Computed values

crystal & system & theory & remark & result \\
\hline
Si(100)-(2×1) with one Si–NH2 and one Si–H on every dimer (same-side NH2 ordering along the row) & reaction N-H* + GaMe3 → N-GaMe2* + CH4 (first ligand exchange), periodic cell with a 1.18 nm² cross section & transition-state theory on HSE06-D3(BJ)//r²SCAN+rVV10 with a CCSD(T) cluster correction & r2SCAN+rVV10 missed its lab check on barriers & log10 of the number of barrier crossings per second per free site from the gas at 1 Torr and 100 °C -5.2; log10 of the number of barrier crossings per second per free site from the gas at 1 Torr and 200 °C -4.1; log10 of the number of barrier crossings per second per free site from the gas at 1 Torr and 300 °C -3.3; log10 of the number of barrier crossings per second per free site from the gas at 1 Torr and 400 °C -2.8; lg(k/s⁻¹) for passage over the barrier from the adsorbed state at 100 °C -4.3; lg(k/s⁻¹) for passage over the barrier from the adsorbed state at 200 °C -0.4 \\
SiO2(101) (α-cristobalite) with a surface hydroxyl density of 4.9 nm⁻² in the form of single silanols & etch step (*O)3Si(OH) + HCl(g) → (*O)2SiCl(OH) + *OH (HCl breaking the Si-O back bond), lateral cell area of 1.63 nm² & transition-state theory on HSE06-D3(BJ)//r²SCAN+rVV10 & r2SCAN+rVV10 missed its lab check on barriers & common logarithm of the reaction frequency per free site in s⁻¹ at 25 °C, gas supplied at 1 Torr -15.6; common logarithm of the reaction frequency per free site in s⁻¹ at 250 °C, gas supplied at 1 Torr -8.2; common logarithm of the reaction frequency per free site in s⁻¹ at 600 °C, gas supplied at 1 Torr -4.1; lg(k/s⁻¹) at 25 °C, reactant already adsorbed -12.3; lg(k/s⁻¹) at 250 °C, reactant already adsorbed -1.9; lg(k/s⁻¹) at 600 °C, reactant already adsorbed 3.6 \\